First-principles data

Q: What does r²SCAN give for GaSb (F-43m) with Ge replacing 3.12% of the Sb atoms (5.5×10²⁰ cm⁻³) (periodic array of neutral dopants, at the undoped r2SCAN+rVV10 lattice, no spin-orbit coupling) (remark: not checked against measurements)?
A: The doping-induced valence band edge shift (aligned at the host cores) is 0.055 eV, the band-unfolding weight of the VBM state is 99 %, the proportion of the VBM wavefunction residing on Ge is 2.1 %, the dopant-induced CB edge shift (host-core reference) is 0.022 eV, the retained spectral weight at the conduction band minimum (CBM) is 100 % and the Ge contribution to the conduction band minimum is 1.8 %.

Task: estimate the ωB97X-D3(BJ) result for gaseous IrCp(CO)(NCMe)⁻ (doublet, anion of: (acetonitrile)(carbonyl)(cyclopentadienyl)iridium).
Answer: Hirshfeld ρ_s(CO ligand) 0.00 and Hirshfeld spin population on the acetonitrile ligand 0.85

Task: estimate the LAK on r²SCAN geometries result for diamond (Fd-3m) with Si on 1.56% of the C sites (2.8×10²¹ cm⁻³) (periodic array of neutral dopants, at the undoped r2SCAN lattice, no spin-orbit coupling) (remark: not checked against measurements).
Answer: doping-induced valence band edge shift (aligned at the host cores) 0.136 eV, band-unfolding weight of the VBM state 94 %, proportion of the VBM wavefunction residing on Si 3.4 %, dopant-induced CB edge shift (host-core reference) -0.046 eV, retained spectral weight at the conduction band minimum (CBM) 97 % and Si contribution to the conduction band minimum 4.1 %

Q: What does rev-vdW-DF2 give for the reaction Al(CH3CH(CH2)CH3)(Cp)* → Al(CH3CH(CH2)CH3)* + (Cp)* on Al/Cu-terminated η2-CuAl(001) (axes b < c < a) (remark: this method missed its lab check)?
A: The transition-state energy relative to the adsorbed reactant is 0.04 eV.

Task: estimate the RPBE//rev-vdW-DF2 result for the bond scission of adsorbed CH₃OH that gives CH₂OH* and H* on rhodium (100) (remark: not checked against measurements).
Answer: Δ_rE for separately adsorbed species 0.04 eV

Q: What does CCSD(T)//ωB97X-D3(BJ) give for vapor-phase Mn(NH₂)(CO)₃ splitting into neutral Mn(NH₂)(CO)₂ and CO fragments (remark: not checked against measurements; some of this molecule's thresholds have a large triples correction; a ground state's spin is unsure)?
A: The bond dissociation energy at 0 K is 1.57 eV.

Task: estimate the r²SCAN result for a vacancy of Ga next to interstitial F in wurtzite GaN [P63mc] (net spin 0 μB at charge -2 and 1 μB at charge -3) (remark: one charge is never the lowest (negative U)).
Answer: mass-weighted structural difference ΔQ = (Σ m_i ΔR_i²)^½ between charge states -2 and -3 6.37 amu^½ Å and ΔR_max between charge states -2 and -3 1.23 angstrom

Task: estimate the r²SCAN+rVV10 result for ferroelectric orthorhombic (Pca2_1) Hf₀.₅Zr₀.₅O₂(001) sandwiched between short-circuited Si-terminated CoSi₂(001) electrodes (8 cation planes thick, ordered alloy, fluorite-type CoSi2 strained to fit the film, abrupt single-domain model, polarization counted from cubic fluorite, with 1/2 O removed and 1/2 F added for each outermost cation at its top interface, polarized away from the top interface, planes counted from the interface that the polarization points away from) (remark: not checked against measurements; the electrode is strained by up to 5.1%).
Answer: N(E_F) in cation plane 7 0.0043 per eV per cation and N(E_F) in cation plane 8 0.12 per eV per cation

Q: What does rev-vdW-DF2 give for CH₃OH* → CH₂OH* + H* on Ru(101̄5) with 1.2 2,3-dimethylbutadiene molecules per nm² preadsorbed (1.69 nm² cell, dmbd: 2,3-dimethylbutadiene) (remark: this method missed its lab check on clean surfaces' barriers; the clean surface's cell may differ in width)?
A: The transition-state energy relative to that on the clean surface, both referenced to the gas phase is 0.02 eV.

Task: estimate the r²SCAN+rVV10 result for a gain peak (mostly the umbrella of CH3 bonded to Si) in the infrared difference spectrum (after less before, reacting groups only, field normal to the surface, 20 cm-1 line width) of the step O-H* + SiMe3(NMe2) → O-SiMe3* + HNMe2 on hydroxylated (001)-oriented monoclinic ZrO₂ surface with 7.5 × 10¹⁴ bridging OH/cm² (1.1 nm² cell) (remark: not checked against measurements; the product may have lower forms).
Answer: height-matched single-line IR intensity gained per simulation cell 18 km/mol

Q: What does LC-ωPBE-D3(BJ)/SMD//B3LYP-D4 give for the aqueous cleavage of the Sn-O bond of Sn(CH3)2(OH)-OSn(OH)2CH3 (a cluster model of a tin-oxo resist) by acid hydrolysis with H3O⁺ (3 further explicit waters, etchant at 1 mol/L, hydrolysis) (remark: this method missed its lab check; no saddle was found, so a constrained structure stands in for it; includes the metal's uptake of water; the metal may hold too few waters; forms with a further bridge, which can be much lower, were left out)?
A: The ΔG‡ (Sn–O cleavage, 25 °C, vs. separated reactants) is 5.3 kJ/mol.

Task: estimate the HSE06//r²SCAN+rVV10 result for 4H-SiC(000-1), with one H on each top C atom, after replacing 9.2 H per nm² by I (0.98 nm² cell) (remark: on the hexagonally stacked one of this polytype's two terraces; r2SCAN+rVV10 missed its lab check on level shifts; this coverage is unstable against its neighbours, or a lower structure was missed).
Answer: E_HOMO of the slab's top half (vs. vacuum level) -4.17 eV and conduction band minimum of the slab's upper half relative to vacuum -2.67 eV